First-principles data

When a free-standing Hf$_{0.5}$Zr$_{0.5}$O$_2$ slab (parent phase: polar orthorhombic Pca21, orientation: (001), cation layers: 6) (polar axis c, Hf and Zr in alternating planes, 1×2 cell, with 2 OH⁻ on the positive face and 2 H⁺ on the negative face, doped with 1 Ca for Hf and 1 O vacancy per 53 Å² cell, dopants in the middle layers) is calculated with r²SCAN+rVV10 (remark: not checked against measurements), the effective coordination number averaged over Ca sites is 7.0, the average bond length around calcium is 2.377 Å, the average q$_{Bader}$(Ca) is 1.60 e, the shortest Ca–vacancy distance d(Ca–V_O) is 4.08 Å and the average change in host bond vectors far from the dopant sites is 0.10 Å.